Formula, Space group, Functional, Formation energy [eV per atom]
Mn4Ni5Si3, Amm2, r2SCAN meta-GGA, -0.45